DFT results

Q: What does hybrid DFT (HSE06) give for CoVSe₃ [Ama2]?
A: The theoretical E_gap is 0.96 eV.

Q: What does hybrid DFT (HSE06) give for RbHg₂InS₄ [I222]?
A: The theoretical E_gap is 2.71 eV.

Q: What does hybrid DFT (HSE06) give for C₁₂H₁₆INO₂S [P2₁]?
A: The theoretical E_gap is 4.82 eV.

Task: estimate the hybrid DFT (HSE06) result for SrLaGa₃O₇ [Cmm2].
Answer: theoretical E_gap 5.04 eV

Q: What does hybrid DFT (HSE06) give for AlTa2O6 [P42/mnm]?
A: The theoretical E_gap is 1.47 eV.

Task: estimate the hybrid DFT (HSE06) result for Rb₃Cu₂MgCl₉ [P-3m1].
Answer: theoretical E_gap 1.10 eV

Q: What does hybrid DFT (HSE06) give for CoInF₆ [P-1]?
A: The theoretical E_gap is 4.00 eV.

Task: estimate the r2SCAN+U+rVV10 result for CsNiInCl₆ [P312].
Answer: theoretical E_gap 3.58 eV

Q: What does DFT (r2SCAN) give for Zr₄Co₂Zn₅ [P2/m]?
A: The theoretical E_gap is 0.00 eV.

Task: estimate the hybrid DFT (HSE06) result for LiFeGe₂O₆ [C2/c].
Answer: theoretical E_gap 4.00 eV

Q: What does hybrid DFT (HSE06) give for BaIr₂Si₂ [Fddd]?
A: The theoretical E_gap is 0.00 eV.

Q: What does hybrid DFT (HSE06) give for Na₄CaU₃N₈ [R-3m]?
A: The theoretical E_gap is 2.49 eV.

Q: What does DFT (r2SCAN) give for RbNpTaO₆ [Imma]?
A: The theoretical E_gap is 1.92 eV.

Q: What does hybrid DFT (HSE06) give for CaSnVF6 [P-31c]?
A: The theoretical E_gap is 2.87 eV.

Task: estimate the DFT (r2SCAN) result for Sc₅Rh₄Pd [P4/mmm].
Answer: theoretical E_gap 0.00 eV

Q: What does DFT (r2SCAN) give for Nb2CrB2 [P4/mbm]?
A: The theoretical E_gap is 0.00 eV.